DFT results

We ran ωB97M-V//ωB97X-D3(BJ) on the gas-phase dissociation Zr(NMe2)2(OH)2⁺ → Zr(NMe2)(OH)2 + NMe2⁺ (remark: not checked against measurements; a ground state's spin is unsure; the ion is taken intact, though it has a lower isomer) and found that its dissociation energy at 0 K is 5.43 eV. When a Sb dopant on a Si site (SbSi) in FeSi-type ruthenium monosilicide is calculated with HSE, the distance from the Sb atom to its nearest neighbour, Ru (charge +1) is 2.47 Å, the displacement of the Sb atom from the lattice site (charge +1) is 0.06 Å, the distance from the Sb atom to its nearest neighbour, Ru (charge 0) is 2.51 Å and the displacement of the Sb atom from the lattice site (charge 0) is 0.01 Å. When an O atom (bonded to 2 In and 1 Ga; 2.93 Å from the defect) at an O vacancy (charge 0; the missing O was bonded to 1 In and 3 Ga; nearest metals Ga at 1.8 Å, Ga at 2.3 Å, Ga at 2.3 Å, In at 2.4 Å and Ga at 3.6 Å) in InGaZnO4 (amorphous) is calculated with r²SCAN (remark: not checked against measurements; a learned potential made the glass; it may ionize in a larger cell; with the core hole its sign may differ), the initial-state O 1s binding-energy shift (relative to its element's mean in the defect-free film) is -0.24 eV and the initial-state O 1s binding-energy shift (relative to the same atom without the defect) is -0.09 eV. We ran transition-state theory on RPBE//r2SCAN+rVV10 on the etch step (*O)SiF3 + CF4(g) → *OCF3 + SiF4(g) (CF4 breaking the last Si-O back bond; once the site has reacted with 2 HF) on α-cristobalite SiO2(101) slab terminated by 4.9 single Si–OH groups per nm² of surface (simulation cell of 1.63 nm²) (remark: r2SCAN+rVV10 missed its lab check on barriers) and found that its log10 of the rate of crossing the barrier in s⁻¹ (from the gas at 1 Torr, per free site, 25 °C) is -66.9, its log10 of the rate of crossing the barrier in s⁻¹ (from the gas at 1 Torr, per free site, 250 °C) is -38.1 and its log10 of the rate of crossing the barrier in s⁻¹ (from the gas at 1 Torr, per free site, 600 °C) is -22.6. When random substitution of palladium by silicon in Pd2Si (palladium silicide) in P-62m, No. 189 (defect-to-lattice-site ratio 5.8:100, corresponding to 9% of the palladium positions) is calculated with r2SCAN on PBEsol geometries (remark: many defects may have changed form on relaxing; a cell changed shape, which a film might not allow), the rough share of the projected density of states at the Fermi level (on Si) is 21 % and the rough share of the projected density of states at the Fermi level (on Pd) is 79 %. We ran detailed balance with unit sticking on rev-vdW-DF2 on the c-C5H6 adsorbate on the (111) facet of Rh (remark: this method missed its lab check on binding energies) and found that its log10 of the desorption rate constant in s⁻¹ (200 °C) is -6.0, its log10 of the desorption rate constant in s⁻¹ (300 °C) is -1.8 and its log10 of the desorption rate constant in s⁻¹ (400 °C) is 1.1. When a rearranged form of amorphous Al2O3 with F, after adsorbing 5.4 HF per nm² (1.11 nm² cell) is calculated with r2SCAN+rVV10 (remark: a rebuilt layer, which a real surface needn't reach; one patch of a glass that a learned potential made), the highest occupied level of the slab's upper half (relative to vacuum) is -8.09 eV and the lowest unoccupied level of the slab's upper half (relative to vacuum) is -2.29 eV. When the surface reaction Mo(HF)NF5(ads) → MoNF5(ads) + HF(ads) on Mo/N-terminated β-Mo2N(001) is calculated with harmonic transition-state theory on rev-vdW-DF2 (remark: this method missed its lab check on barriers; no saddle, as the path falls straight to the products; a reactant or product has no intact minimum), the log10 of the backward rate constant in s⁻¹ (300 °C, per site at unit coverages) is 7.2. We ran HSE06 on r2SCAN geometries on an H atom (of a hydroxyl; nearest O at 0.984 and 1.91 Å; its O has In at 2.18 Å (which has 6 O), In at 2.19 Å (6 O), In at 2.27 Å (5 O)) at interstitial H (charge +1; as a hydroxyl; nearest metals In at 2.3 Å, In at 2.5 Å, In at 2.6 Å, Ga at 2.6 Å and In at 3.2 Å) in amorphous 5:1:3 indium-gallium-zinc oxide (remark: such values missed their lab check, which had only other elements; a learned potential made the glass) and found that its quadrupole coupling C_Q of ²H is 0.242 MHz and its field-gradient asymmetry η is 0.05. When the reaction C4H9S* → C4H9* + S* at a full inhibitor layer of butanethiol (bound by BuSH → C4H9S* + ½ H2; 5.6 per nm²) on bare TiN(100) (1.78 nm² cell) is calculated with transition-state theory on rev-vdW-DF2//r2SCAN+rVV10 (remark: r2SCAN+rVV10 missed its lab check on layers' densities and losses; the loss may only thin the layer; the product can fall back, so it assumes a further step that takes 1 s; the products may lie far above their lowest places), the log10 of the net rate per site in s⁻¹, ignoring competing reactions (150 °C) is -26.4, the log10 of the net rate per site in s⁻¹, ignoring competing reactions (250 °C) is -21.3, the log10 of the net rate per site in s⁻¹, ignoring competing reactions (350 °C) is -17.8 and the log10 of the net rate per site in s⁻¹, ignoring competing reactions (450 °C) is -15.3. We ran r2SCAN+rVV10 on bis(2,4-dimethylpentadienyl)ruthenium adsorbed on bare W(110) (1.13 nm² cell) (remark: crowded by its periodic images; the adsorbed molecule has a nearly broken bond) and found that its molecular adsorption energy (negative if bound) is -5.36 eV. We ran HSE06 on r2SCAN geometries on Se substituting for O at the I1 intrinsic stacking fault on (0001) in ZnO (zinc oxide) in P6_3mc, No. 186 (in the q = 0 charge state) (remark: not checked against measurements) and found that its segregation energy (on the site nearest the fault plane, negative if bound) is -0.075 eV and its segregation energy (on the lowest site near the fault, negative if bound) is -0.072 eV. When a C atom (bonded to H, 2 C and Hf; one of 5 alike) of intact adsorbed HfCp(NMe2)3 on bare monoclinic ZrO2(-111) (coverage 0.75 per nm²) is calculated with HSE06 ΔSCF on r2SCAN+rVV10 geometries (remark: not checked against measurements), the core-level C 1s binding-energy shift (relative to C bonded to H, 2 C and Hf in gaseous HfCp(NMe2)3) is -0.47 eV. When perovskite SrTiO3 with 1 Hf for Ti in 4 formula units ((001) film at -1% biaxial strain, space group P4) is calculated with r2SCAN+rVV10 (remark: not checked against measurements; functionals give different space groups; for one orientation of the dopants), the largest displacement of O from its ideal site is 0.39 Å. When Ti on Hf's site in HfSiO4 in I41/amd (in its lowest form at each charge) is calculated with HSE (remark: the supercell may bias an open shell's anisotropy; not checked against measurements), the transition level above the valence band top at a hydrostatic volume change of -1.5% (0/-1) is 3.907 eV, the transition level above the valence band top at a hydrostatic volume change of +1.5% (0/-1) is 3.633 eV, the transition level above the valence band top at -2% biaxial strain in the (001) plane (0/-1) is 4.063 eV, the transition level above the valence band top at +2% biaxial strain in the (001) plane (0/-1) is 3.501 eV, the transition level above the valence band top at -1% strain under uniaxial stress along [100] in the most favourable orientation (0/-1) is 3.838 eV and the transition level above the valence band top at +1% strain under uniaxial stress along [100] in the most favourable orientation (0/-1) is 3.705 eV. When randomly distributed Al vacancies in Al3Ta (tantalum trialuminide) in I4/mmm, No. 139 (D0₂₂ structure, 6.2 defects per 100 lattice sites, i.e. 8% of the Al sublattice, static lattice, directionally averaged) is calculated with PBEsol + Kubo-Greenwood (remark: not checked against measurements; unreliable and perhaps mostly an artifact, as the method gives even the perfect crystal a sizable resistivity; the host has few or slow carriers, so it may be off severalfold; spin-orbit coupling, which is left out, would probably raise it), the residual resistivity is 134 μΩ cm and the residual resistivity per defect concentration is 21 μΩ cm per % of sites. When La-substituted Al0.67Sc0.33N in the layered hexagonal phase, kept flat, with La at 16.7% cation-site occupancy (epitaxially strained to the (0001) plane of the wurtzite phase at +3% biaxial strain, single Al24Sc16La8N48 SQS) is calculated with r2SCAN+rVV10 (remark: not checked against measurements), the lattice constant a is 3.519 Å and the lattice constant c is 4.668 Å. We ran PBE0-D3(BJ) on r2SCAN+rVV10 geometries on the reaction Si-Si + HF → Si-F + H-Si of one molecule with one Si-Si bond in x = 1.75 composition of a-SiOₓ modeled by Si40O70 (at a 2.32 Å bond chosen as representative, where the Si under attack is bound to 3 O and 1 Si and the departing Si to 3 O and 1 Si, the latter's back bonds at 104°, 114° and 115° to the bond) (remark: the glass is a bond-switching model) and found that its theoretical gap of the cell at Γ (before the molecule comes) is 6.54 eV, its theoretical gap of the cell at Γ (with the molecule beside it, before it reacts) is 6.53 eV, its theoretical gap of the cell at Γ (at the transition state) is 6.61 eV and its theoretical gap of the cell at Γ (in the product) is 6.58 eV. We ran transition-state theory on optB88-vdW//r2SCAN+rVV10 on the reaction [C2H3O2]* + Ru(tmm)(CO)3 → [C2H3O2]Ru(tmm)(CO)2* + CO (Ru(tmm)(CO)3 = tricarbonyl(trimethylenemethane)ruthenium) at a full inhibitor layer of acetic acid (bound by AcOH → C2H3O2* + H*; 3.2 per nm²) on pristine C54-TiSi2(001) (1.57 nm² supercell, gas pressure 10 Pa) (remark: not checked against measurements; the slab has a lower form; with estimated vibrations) and found that its log10 of the net rate per site in s⁻¹, ignoring competing reactions (150 °C) is -13.4, its log10 of the net rate per site in s⁻¹, ignoring competing reactions (250 °C) is -11.3 and its log10 of the net rate per site in s⁻¹, ignoring competing reactions (350 °C) is -9.8. When benzotriazole adsorbed on hydroxylated monoclinic HfO2(-111), with 2.3 terminal OH and 2.3 bridging OH per nm² (molecularly adsorbed at 0.76 per nm²) is calculated with r2SCAN+rVV10, the deformation energy of the surface is 0.35 eV, the deformation energy of the adsorbate is 0.17 eV, the interaction energy of the deformed adsorbate and surface is -2.25 eV and the nonlocal dispersion term of the adsorption energy is -0.34 eV. We ran rev-vdW-DF2 with spin-orbit coupling on bilayer 3R-WSe2 with stacking sequence AbA-BcB from bottom to top (in-plane lattice strained -2% along both axes, site letters run upward, cations lowercase and anions uppercase) (remark: not checked against measurements) and found that its valence band maximum relative to the vacuum above (at K) is -5.023 eV, its share of the valence band maximum on layer 1 from the bottom is 1 %, its share of the valence band maximum on layer 2 from the bottom is 99 %, its conduction band minimum relative to the vacuum above (at 0.55 of the way from Γ to K) is -4.039 eV, its share of the conduction band minimum on layer 1 from the bottom is 58 % and its share of the conduction band minimum on layer 2 from the bottom is 42 %. We ran DD-PBE0 on r2SCAN geometries on Al_i in amorphous CaMgSi2O6 (q = 0, mean over supercells) (remark: not checked against measurements; a learned potential made the glass; charge or spin leaves the guest in some cells; a lower path may be missing) and found that its barrier to migrate 10 Å from its lowest site is 3.85 eV. When N2 on a Si(100)-(2×1) slab whose dimers each hold one NH2 and one H, with all NH2 on the same side of the row (molecularly adsorbed at 0.85 per nm²) is calculated with r2SCAN+rVV10, the net Bader charge on the adsorbate is -0.01 e and the vacuum level shift on adsorption is -0.01 eV. When the Cl⁻ + BCl(OSiH3)⁺ ion-pair channel of gas-phase BCl2(OSiH3) under electron impact is calculated with CCSD(T)//ωB97X-D3(BJ) (remark: not checked against measurements), the thermochemical threshold energy at 0 K is 7.98 eV. When the B_Si defect 0.6 Å beneath the Ni-terminated (100) surface of δ-Ni2Si (b < a < c setting) is calculated with RPBE on rescaled rev-vdW-DF2 geometries (remark: the same calculation in rev-vdW-DF2 missed its lab check on pure metals), the segregation energy (from the like site 3.5 Å deep, negative if this site is favored) is 0.28 eV. When one triplet O2 molecule in organosilicate glass (SiCOH) with one methyl group to three Si (modelled as Si30C10O55H30) is calculated with rev-vdW-DF2 on r2SCAN+rVV10 geometries (remark: not checked against measurements; the glass is a bond-switching model; the search can miss sites where the gas takes an electron or reacts), the solution energy at the lowest site (from the free gas, negative if bound, median over 5 cells) is -0.21 eV. We ran HSE06 (relaxed in HSE06) on interstitial H in amorphous In-Ga-Zn-O with an In:Ga:Zn atomic ratio of 3:1:2 (N = 168 atoms, sample 7, E_F − E_CBM = 0, with respect to ½H2) (remark: a learned potential made the glass; not checked against measurements) and found that its formation energy at the most stable site (charge +1) is -1.26 eV and its formation energy at the most stable site (charge -1, counting only the hydride at -1) is 0.48 eV. We ran HSE06 (relaxed in HSE06) on interstitial H in amorphous In-Ga-Zn oxide (In:Ga:Zn = 1:1:2) (162-atom sample no. 8, Fermi level at the conduction band minimum, against ½H2) (remark: a learned potential made the glass; the activation energy is too high, to judge by measurements) and found that its lowest formation energy plus long-range migration barrier (charge +1) is 0.31 eV. We ran RPBE//rev-vdW-DF2 on AlF2I* → AlFI* + F* on Al/Rh-terminated RhAl(110) (remark: this method puts whole depositions too far uphill; a pose with a barely broken bond is lower) and found that its reaction energy (each species adsorbed separately) is 0.40 eV. When splitting of chemisorbed CCCC(CF2)O into adsorbed CCCC(CF)O and a fluorine adatom on Al-terminated θ-CuAl2(001) is calculated with rev-vdW-DF2, the C-F distance in the transition state (breaking bond) is 1.85 Å, the magnitude of the transition state's imaginary frequency (rigid slab) is 212 cm-1, the net Bader charge on the adsorbate in the transition state is -3.76 e and the zero-point correction to the forward barrier is -0.05 eV. When an interstitial As atom (As_i) in h-boron nitride in P6_3/mmc, No. 194 (μ_i = μ_i(pure element) for every species) is calculated with r2SCAN+rVV10 with HSE06 band edges (remark: a lower state may be missing; not checked against measurements), the formation energy with Fermi level in mid gap is 5.80 eV and the most stable charge with Fermi level in mid gap is 0.00 e. We ran PBEsol (partly with r2SCAN force constants) + T-matrix and Boltzmann transport on an interstitial Zn atom (Zn_i) in AlN (aluminum nitride) (uncharged defects at 1E20/cm3, mean over crystal directions) (remark: the same calculation in r2SCAN missed its lab check) and found that its lattice thermal conductivity at 300 K (free paths limited by boundaries to 20 nm) is 24.2 W/(m K), its lattice thermal conductivity at 300 K (free paths limited by boundaries to 100 nm) is 44.6 W/(m K) and its lattice thermal conductivity at 300 K (free paths limited by boundaries to 1000 nm) is 66.1 W/(m K).